Calculated properties

Crystal	System	Functional	La–O nearest-neighbour bond length for charge 0 [Å]	Magnitude of the La displacement from its lattice site for defect charge 0 [Å]	La–O nearest-neighbour bond length for charge -1 [Å]	Magnitude of the La displacement from its lattice site for defect charge -1 [Å]
zircon-type HfO4Si	La replacing Si	HSE06 hybrid DFT	2.10	0.68	2.14	0.66
rhombohedral BaO3Ti	La replacing Ti	r2SCAN meta-GGA	2.26	0.08	2.25	0.10